DFT results

GGA-PBEsol gives Ru4SnN2O [P-6m2] an average DOS within approximately ±0.2 eV of the Fermi level of 0.970 states/eV per atom.